Simulation summary

r2SCAN-D4//ωB97X-D3(BJ) run on gas-phase dissociative ionization e⁻ + Ir(acac)2 → Ir(acac)⁺ + acac + 2 e⁻, acac: acetylacetonato (remark: not checked against measurements) finished: Eth (thermochemical, 0 K) = 12.00 eV
B2GP-PLYP-D3(BJ)//ωB97X-D3(BJ) run on SiCl₂(SH)⁺ + Cl + 2e⁻ channel in electron ionization of gaseous SiCl₃(SH) (remark: not checked against measurements) finished: Eth (thermochemical, 0 K) = 11.90 eV
B2GP-PLYP-D3(BJ)//ωB97X-D3(BJ) run on gas-phase DEA pathway from SiH₂(OH₂) to H plus a SiH(OH₂)⁻ ion consisting of weakly bound subunits (remark: not checked against measurements) finished: Eth (thermochemical, 0 K) = 2.18 eV
ωB97M-V//ωB97X-D3(BJ) run on the gas-phase ion-pair formation e⁻ + Mo(tBu)F5 → Mo(tBu)F4⁺ (as loosely held pieces) + F⁻ + e⁻ (remark: not checked against measurements) finished: Eth (thermochemical, 0 K) = 7.75 eV
CCSD(T)//ωB97X-D3(BJ) run on the gas-phase dissociative ionization e⁻ + SbH2Et → SbH2 + C2H5⁺ + 2 e⁻ (remark: not checked against measurements) finished: Eth (thermochemical, 0 K) = 10.33 eV
r2SCAN-D4//ωB97X-D3(BJ) run on gas-phase dissociative ionization e⁻ + MoCl4(OtBu) → MoCl4⁺ + OtBu + 2 e⁻ (remark: not checked against measurements) finished: Eth (thermochemical, 0 K) = 11.12 eV
B2GP-PLYP-D3(BJ)//ωB97X-D3(BJ) run on gas-phase dissociative ionization e⁻ + GaMe3(SMe2) → GaMe3⁺ + Me2S + 2 e⁻ (remark: not checked against measurements) finished: Eth (thermochemical, 0 K) = 9.13 eV
r2SCAN-D4//ωB97X-D3(BJ) run on the gas-phase ion-pair formation e⁻ + Me2SO2 → CH3SO2⁻ + CH3⁺ + e⁻, parent molecule: dimethyl sulfone (remark: not checked against measurements) finished: Eth (thermochemical, 0 K) = 10.64 eV
B2GP-PLYP-D3(BJ)//ωB97X-D3(BJ) run on the gas-phase dissociative electron attachment e⁻ + InH(OtBu) → In(OtBu) + H⁻ (remark: not checked against measurements) finished: Eth (thermochemical, 0 K) = 0.23 eV
ωB97M-V//ωB97X-D3(BJ) run on O atom elimination from BOBr upon gas-phase electron capture to leave the BBr⁻ anion (remark: not checked against measurements) finished: Eth (thermochemical, 0 K) = 8.17 eV
ωB97M-V//ωB97X-D3(BJ) run on dissociative attachment of a free electron to an isolated SBr molecule producing S and Br⁻ (remark: not checked against measurements) finished: Eth (thermochemical, 0 K) = -0.73 eV
PBE0-D3(BJ)//ωB97X-D3(BJ) run on the gas-phase dissociative ionization e⁻ + RhCp(PMe3) → Rh(PMe3) + Cp⁺ + 2 e⁻ (remark: not checked against measurements; a ground state's spin is unsure) finished: Eth (thermochemical, 0 K) = 11.19 eV
CCSD(T)//ωB97X-D3(BJ) run on gas-phase dissociative electron attachment e⁻ + BCl2(NEtMe) → BCl2⁻ + NEtMe (remark: not checked against measurements) finished: Eth (thermochemical, 0 K) = 3.96 eV
PBE0-D3(BJ)//ωB97X-D3(BJ) run on the gas-phase dissociative electron attachment e⁻ + SiClI2 → SiClI + I⁻ (remark: not checked against measurements) finished: Eth (thermochemical, 0 K) = -1.26 eV
B2GP-PLYP-D3(BJ)//ωB97X-D3(BJ) run on dissociative electron ionisation of isolated Mg(OH)₂ (products: Mg(OH), OH⁺, 2 e⁻) (remark: not checked against measurements) finished: Eth (thermochemical, 0 K) = 17.55 eV
B2GP-PLYP-D3(BJ)//ωB97X-D3(BJ) run on gas-phase dissociative ionization e⁻ + AlMe3(thf) → AlMe2(thf) + CH3⁺ + 2 e⁻, thf: tetrahydrofuran (remark: not checked against measurements) finished: Eth (thermochemical, 0 K) = 13.39 eV
ωB97M-V//ωB97X-D3(BJ) run on ion-pair production in the gas phase (e + AlH(PH₃) → Al(PH₃)⁺ + H⁻ + e) (remark: not checked against measurements) finished: Eth (thermochemical, 0 K) = 7.48 eV
B2GP-PLYP-D3(BJ)//ωB97X-D3(BJ) run on the gas-phase dissociative ionization e⁻ + InMe(OiPr) → InMe + OiPr⁺ (rearranged) + 2 e⁻ (remark: not checked against measurements) finished: Eth (thermochemical, 0 K) = 7.55 eV
r2SCAN-D4//ωB97X-D3(BJ) run on gas-phase ion-pair formation e⁻ + MoCp(NH2)2 → MoCp(NH2)⁺ + NH2⁻ + e⁻ (remark: not checked against measurements; a ground state's spin is unsure) finished: Eth (thermochemical, 0 K) = 8.52 eV
r2SCAN-D4//ωB97X-D3(BJ) run on the gas-phase dissociative ionization e⁻ + P(SH) → P⁺ + SH + 2 e⁻ (remark: not checked against measurements; a ground state's spin is unsure) finished: Eth (thermochemical, 0 K) = 13.47 eV
CCSD(T)//ωB97X-D3(BJ) run on ion-pair production in the gas phase (e + Ni(O)H → NiH⁺ + O⁻ + e) (remark: not checked against measurements; a ground state's spin is unsure) finished: Eth (thermochemical, 0 K) = 10.18 eV
CCSD(T)//ωB97X-D3(BJ) run on gas-phase ion-pair formation e⁻ + AsHMe → AsH⁻ + CH3⁺ + e⁻ (remark: not checked against measurements) finished: Eth (thermochemical, 0 K) = 11.21 eV
B2GP-PLYP-D3(BJ)//ωB97X-D3(BJ) run on gas-phase dissociative ionization e⁻ + HfCl2(NEtMe) → HfCl2 + NEtMe⁺ (rearranged) + 2 e⁻ (remark: not checked against measurements; spin-contaminated) finished: Eth (thermochemical, 0 K) = 9.36 eV
PBE0-D3(BJ)//ωB97X-D3(BJ) run on gas-phase dissociative ionization e⁻ + SiH2(thf) → SiH(thf)⁺ + H + 2 e⁻, thf: tetrahydrofuran (remark: not checked against measurements) finished: Eth (thermochemical, 0 K) = 8.92 eV